Simulation summary

Formula  Method  Remark  Result
amorphous Al₂O₃-Y₂O₃-HfO₂ (25.9 mol% Y₂O₃ and 21.4 mol% HfO₂, balance Al₂O₃)  r²SCAN+rVV10  a learned potential made the glass  isochoric specific heat capacity from harmonic phonons at 100 K 0.181 J/g·K; isochoric specific heat capacity from harmonic phonons at 150 K 0.291 J/g·K; isochoric specific heat capacity from harmonic phonons at 200 K 0.383 J/g·K; isochoric specific heat capacity from harmonic phonons at 250 K 0.454 J/g·K; isochoric specific heat capacity from harmonic phonons at 300 K 0.509 J/g·K; isochoric specific heat capacity from harmonic phonons at 400 K 0.583 J/g·K
amorphous Sb₄₈Te₃₅Se₁₇  r²SCAN+rVV10  a learned potential made the glass  isochoric specific heat capacity from harmonic phonons at 500 K 0.212 J/g·K; isochoric specific heat capacity from harmonic phonons at 600 K 0.213 J/g·K
amorphous Ge21Sn15Se64  r²SCAN+rVV10  a learned potential made the glass  isochoric specific heat capacity from harmonic phonons at 500 K 0.293 J/g·K; isochoric specific heat capacity from harmonic phonons at 600 K 0.294 J/g·K
amorphous Ta50Ti29Al21 oxide  r²SCAN+rVV10  a learned potential made the glass  isochoric specific heat capacity from harmonic phonons at 100 K 0.153 J/g·K; isochoric specific heat capacity from harmonic phonons at 150 K 0.235 J/g·K; isochoric specific heat capacity from harmonic phonons at 200 K 0.300 J/g·K; isochoric specific heat capacity from harmonic phonons at 250 K 0.351 J/g·K; isochoric specific heat capacity from harmonic phonons at 300 K 0.389 J/g·K; isochoric specific heat capacity from harmonic phonons at 400 K 0.441 J/g·K
amorphous Zr35Te65 oxide  r²SCAN+rVV10  a learned potential made the glass  isochoric specific heat capacity from harmonic phonons at 500 K 0.458 J/g·K; isochoric specific heat capacity from harmonic phonons at 600 K 0.472 J/g·K
amorphous Al₀.₅Y₀.₅O₀.₉₃N₀.₃₈  r²SCAN+rVV10  a learned potential made the glass  isochoric specific heat capacity from harmonic phonons at 500 K 0.644 J/g·K; isochoric specific heat capacity from harmonic phonons at 600 K 0.669 J/g·K
amorphous HfO₂-La₂O₃-Al₂O₃-ZrO₂ (21.5 mol% La₂O₃, 17.4 mol% Al₂O₃ and 9.7 mol% ZrO₂, balance HfO₂)  r²SCAN+rVV10  a learned potential made the glass  isochoric specific heat capacity from harmonic phonons at 500 K 0.405 J/g·K; isochoric specific heat capacity from harmonic phonons at 600 K 0.418 J/g·K
amorphous Se₄₅As₃₀Te₂₅  r²SCAN+rVV10  a learned potential made the glass  isochoric specific heat capacity from harmonic phonons at 100 K 0.206 J/g·K; isochoric specific heat capacity from harmonic phonons at 150 K 0.239 J/g·K; isochoric specific heat capacity from harmonic phonons at 200 K 0.254 J/g·K; isochoric specific heat capacity from harmonic phonons at 250 K 0.262 J/g·K; isochoric specific heat capacity from harmonic phonons at 300 K 0.266 J/g·K; isochoric specific heat capacity from harmonic phonons at 400 K 0.271 J/g·K
amorphous Ge45Sb18Te37  r²SCAN+rVV10  a learned potential made the glass  isochoric specific heat capacity from harmonic phonons at 100 K 0.187 J/g·K; isochoric specific heat capacity from harmonic phonons at 150 K 0.214 J/g·K; isochoric specific heat capacity from harmonic phonons at 200 K 0.226 J/g·K; isochoric specific heat capacity from harmonic phonons at 250 K 0.233 J/g·K; isochoric specific heat capacity from harmonic phonons at 300 K 0.236 J/g·K; isochoric specific heat capacity from harmonic phonons at 400 K 0.240 J/g·K
amorphous Al₀.₉Sc₀.₁O₀.₉₆N₀.₃₆  r²SCAN+rVV10  a learned potential made the glass  isochoric specific heat capacity from harmonic phonons at 100 K 0.211 J/g·K; isochoric specific heat capacity from harmonic phonons at 150 K 0.381 J/g·K; isochoric specific heat capacity from harmonic phonons at 200 K 0.534 J/g·K; isochoric specific heat capacity from harmonic phonons at 250 K 0.661 J/g·K; isochoric specific heat capacity from harmonic phonons at 300 K 0.761 J/g·K; isochoric specific heat capacity from harmonic phonons at 400 K 0.899 J/g·K
amorphous Ta₂O₅-Nb₂O₅-Bi₂O₃ (30 mol% Nb₂O₅ and 20 mol% Bi₂O₃, balance Ta₂O₅)  r²SCAN+rVV10  a learned potential made the glass  isochoric specific heat capacity from harmonic phonons at 100 K 0.145 J/g·K; isochoric specific heat capacity from harmonic phonons at 150 K 0.206 J/g·K; isochoric specific heat capacity from harmonic phonons at 200 K 0.253 J/g·K; isochoric specific heat capacity from harmonic phonons at 250 K 0.289 J/g·K; isochoric specific heat capacity from harmonic phonons at 300 K 0.315 J/g·K; isochoric specific heat capacity from harmonic phonons at 400 K 0.350 J/g·K
amorphous In₂O₃-SnO₂-GeO₂ (36.4 mol% GeO₂ and 21.2 mol% In₂O₃, balance SnO₂)  r²SCAN+rVV10  a learned potential made the glass  isochoric specific heat capacity from harmonic phonons at 100 K 0.171 J/g·K; isochoric specific heat capacity from harmonic phonons at 150 K 0.251 J/g·K; isochoric specific heat capacity from harmonic phonons at 200 K 0.314 J/g·K; isochoric specific heat capacity from harmonic phonons at 250 K 0.361 J/g·K; isochoric specific heat capacity from harmonic phonons at 300 K 0.397 J/g·K; isochoric specific heat capacity from harmonic phonons at 400 K 0.443 J/g·K
amorphous SiO₂-CaO-B₂O₃ (42 mol% CaO and 13.6 mol% B₂O₃, balance SiO₂)  r²SCAN+rVV10  a learned potential made the glass  isochoric specific heat capacity from harmonic phonons at 500 K 0.960 J/g·K; isochoric specific heat capacity from harmonic phonons at 600 K 1.02 J/g·K
amorphous ZnO-Ga₂O₃-SiO₂ (19 mol% Ga₂O₃ and 11.9 mol% SiO₂, balance ZnO)  r²SCAN+rVV10  a learned potential made the glass  isochoric specific heat capacity from harmonic phonons at 100 K 0.233 J/g·K; isochoric specific heat capacity from harmonic phonons at 150 K 0.333 J/g·K; isochoric specific heat capacity from harmonic phonons at 200 K 0.410 J/g·K; isochoric specific heat capacity from harmonic phonons at 250 K 0.468 J/g·K; isochoric specific heat capacity from harmonic phonons at 300 K 0.511 J/g·K; isochoric specific heat capacity from harmonic phonons at 400 K 0.568 J/g·K
amorphous Si₀.₆₈N₀.₃₂ (2.447 g/cc)  r²SCAN+rVV10  a learned potential made the glass  isochoric specific heat capacity from harmonic phonons at 100 K 0.235 J/g·K; isochoric specific heat capacity from harmonic phonons at 150 K 0.402 J/g·K; isochoric specific heat capacity from harmonic phonons at 200 K 0.538 J/g·K; isochoric specific heat capacity from harmonic phonons at 250 K 0.643 J/g·K; isochoric specific heat capacity from harmonic phonons at 300 K 0.723 J/g·K; isochoric specific heat capacity from harmonic phonons at 400 K 0.833 J/g·K
amorphous Al87Mg13 oxide  r²SCAN+rVV10  a learned potential made the glass  isochoric specific heat capacity from harmonic phonons at 100 K 0.228 J/g·K; isochoric specific heat capacity from harmonic phonons at 150 K 0.406 J/g·K; isochoric specific heat capacity from harmonic phonons at 200 K 0.564 J/g·K; isochoric specific heat capacity from harmonic phonons at 250 K 0.694 J/g·K; isochoric specific heat capacity from harmonic phonons at 300 K 0.796 J/g·K; isochoric specific heat capacity from harmonic phonons at 400 K 0.937 J/g·K
amorphous Si₀.₈₇Mg₀.₁₃O₀.₆₁N₀.₈₄  r²SCAN+rVV10  a learned potential made the glass  isochoric specific heat capacity from harmonic phonons at 500 K 0.973 J/g·K; isochoric specific heat capacity from harmonic phonons at 600 K 1.04 J/g·K
amorphous Ta₂O₅-doped TiO₂ (16.3 mol% Ta₂O₅)  r²SCAN+rVV10  a learned potential made the glass  isochoric specific heat capacity from harmonic phonons at 500 K 0.575 J/g·K; isochoric specific heat capacity from harmonic phonons at 600 K 0.597 J/g·K
amorphous La₂O₃-TiO₂-HfO₂ (35.8 mol% HfO₂ and 23.5 mol% La₂O₃, balance TiO₂)  r²SCAN+rVV10  a learned potential made the glass  isochoric specific heat capacity from harmonic phonons at 100 K 0.159 J/g·K; isochoric specific heat capacity from harmonic phonons at 150 K 0.235 J/g·K; isochoric specific heat capacity from harmonic phonons at 200 K 0.292 J/g·K; isochoric specific heat capacity from harmonic phonons at 250 K 0.334 J/g·K; isochoric specific heat capacity from harmonic phonons at 300 K 0.364 J/g·K; isochoric specific heat capacity from harmonic phonons at 400 K 0.402 J/g·K
amorphous Y71Si29 oxide  r²SCAN+rVV10  a learned potential made the glass  isochoric specific heat capacity from harmonic phonons at 500 K 0.591 J/g·K; isochoric specific heat capacity from harmonic phonons at 600 K 0.613 J/g·K
amorphous Sb32Te50Se18  r²SCAN+rVV10  a learned potential made the glass  isochoric specific heat capacity from harmonic phonons at 500 K 0.211 J/g·K; isochoric specific heat capacity from harmonic phonons at 600 K 0.212 J/g·K
amorphous As₄₃Te₃₀Ge₂₇  r²SCAN+rVV10  a learned potential made the glass  isochoric specific heat capacity from harmonic phonons at 100 K 0.198 J/g·K; isochoric specific heat capacity from harmonic phonons at 150 K 0.234 J/g·K; isochoric specific heat capacity from harmonic phonons at 200 K 0.251 J/g·K; isochoric specific heat capacity from harmonic phonons at 250 K 0.259 J/g·K; isochoric specific heat capacity from harmonic phonons at 300 K 0.264 J/g·K; isochoric specific heat capacity from harmonic phonons at 400 K 0.270 J/g·K
amorphous B₂O₃-doped SiO₂ (24.2 mol% B₂O₃)  r²SCAN+rVV10  a learned potential made the glass  isochoric specific heat capacity from harmonic phonons at 500 K 1.04 J/g·K; isochoric specific heat capacity from harmonic phonons at 600 K 1.12 J/g·K
amorphous Co₆₈Nb₁₈Fe₁₄  r2SCAN meta-GGA  a learned potential made the glass; some cells are partly ordered  isochoric specific heat capacity from harmonic phonons at 100 K 0.219 J/g·K; isochoric specific heat capacity from harmonic phonons at 150 K 0.291 J/g·K; isochoric specific heat capacity from harmonic phonons at 200 K 0.327 J/g·K; isochoric specific heat capacity from harmonic phonons at 250 K 0.346 J/g·K; isochoric specific heat capacity from harmonic phonons at 300 K 0.358 J/g·K; isochoric specific heat capacity from harmonic phonons at 400 K 0.370 J/g·K
amorphous Co₆₁B₂₀P₁₉  r2SCAN meta-GGA  a learned potential made the glass  isochoric specific heat capacity from harmonic phonons at 100 K 0.214 J/g·K; isochoric specific heat capacity from harmonic phonons at 150 K 0.322 J/g·K; isochoric specific heat capacity from harmonic phonons at 200 K 0.393 J/g·K; isochoric specific heat capacity from harmonic phonons at 250 K 0.439 J/g·K; isochoric specific heat capacity from harmonic phonons at 300 K 0.470 J/g·K; isochoric specific heat capacity from harmonic phonons at 400 K 0.507 J/g·K
amorphous Ni₆₃B₃₇  r2SCAN meta-GGA  a learned potential made the glass  isochoric specific heat capacity from harmonic phonons at 500 K 0.559 J/g·K; isochoric specific heat capacity from harmonic phonons at 600 K 0.573 J/g·K
amorphous Ni76P14Ta10  r2SCAN meta-GGA  a learned potential made the glass  isochoric specific heat capacity from harmonic phonons at 100 K 0.201 J/g·K; isochoric specific heat capacity from harmonic phonons at 150 K 0.269 J/g·K; isochoric specific heat capacity from harmonic phonons at 200 K 0.306 J/g·K; isochoric specific heat capacity from harmonic phonons at 250 K 0.326 J/g·K; isochoric specific heat capacity from harmonic phonons at 300 K 0.339 J/g·K; isochoric specific heat capacity from harmonic phonons at 400 K 0.353 J/g·K
amorphous Al52P27B21 oxide  r²SCAN+rVV10  a learned potential made the glass  isochoric specific heat capacity from harmonic phonons at 100 K 0.269 J/g·K; isochoric specific heat capacity from harmonic phonons at 150 K 0.425 J/g·K; isochoric specific heat capacity from harmonic phonons at 200 K 0.562 J/g·K; isochoric specific heat capacity from harmonic phonons at 250 K 0.678 J/g·K; isochoric specific heat capacity from harmonic phonons at 300 K 0.774 J/g·K; isochoric specific heat capacity from harmonic phonons at 400 K 0.919 J/g·K
amorphous S₈₁Sb₁₉  r²SCAN+rVV10  a learned potential made the glass  isochoric specific heat capacity from harmonic phonons at 500 K 0.487 J/g·K; isochoric specific heat capacity from harmonic phonons at 600 K 0.493 J/g·K
amorphous In₀.₄₈Ga₀.₂₈Zn₀.₂₄O₁.₃₈  r²SCAN+rVV10  a learned potential made the glass  isochoric specific heat capacity from harmonic phonons at 500 K 0.479 J/g·K; isochoric specific heat capacity from harmonic phonons at 600 K 0.492 J/g·K
amorphous S₅₇Sb₄₃  r²SCAN+rVV10  a learned potential made the glass  isochoric specific heat capacity from harmonic phonons at 100 K 0.224 J/g·K; isochoric specific heat capacity from harmonic phonons at 150 K 0.276 J/g·K; isochoric specific heat capacity from harmonic phonons at 200 K 0.304 J/g·K; isochoric specific heat capacity from harmonic phonons at 250 K 0.319 J/g·K; isochoric specific heat capacity from harmonic phonons at 300 K 0.329 J/g·K; isochoric specific heat capacity from harmonic phonons at 400 K 0.339 J/g·K
amorphous Zr₆₆Ta₃₄  r2SCAN meta-GGA  a learned potential made the glass; some cells are partly ordered  isochoric specific heat capacity from harmonic phonons at 100 K 0.156 J/g·K; isochoric specific heat capacity from harmonic phonons at 150 K 0.180 J/g·K; isochoric specific heat capacity from harmonic phonons at 200 K 0.190 J/g·K; isochoric specific heat capacity from harmonic phonons at 250 K 0.195 J/g·K; isochoric specific heat capacity from harmonic phonons at 300 K 0.198 J/g·K; isochoric specific heat capacity from harmonic phonons at 400 K 0.201 J/g·K